Within PBEsol, Si: the Si(001) surface with 4 O and 1 H added, structure bd8baf is found to have an E − E_initial of -6.80 eV.